Within r²SCAN+rVV10, the (112) surface of KBiWMoO8 (I-4) is found to have an E_surf of 0.47 J/m².

Within r²SCAN+rVV10, monoclinic CdCuRhMgSb2 (11-1) (Cc, #9) is found to have an E_surf of 1.00 J/m².

tetragonal Co2UB2 (001) (I4/mmm, #139) was studied in r2SCAN, where its E_surf equals 2.20 J/m².

Within r2SCAN, cubic Rh4CoNiO8 (111) (F-43m, #216) (remark: may be polar) is found to have an E_surf of 1.46 J/m².

Within r2SCAN, tetragonal RhLi4H5 (101) (I4/m, #87) is found to have an E_surf of 0.45 J/m².

Within r2SCAN, trigonal Gd3O4 (01-13) (P-3m1, #164) is found to have an E_surf of 0.89 J/m².

Within r²SCAN+rVV10, triclinic Tl4SiCS6 (-221) (P-1, #2) is found to have an E_surf of 0.25 J/m².

orthorhombic Pt2Ta (013) (Pnma, #62) was studied in r2SCAN, where its E_surf equals 1.99 J/m².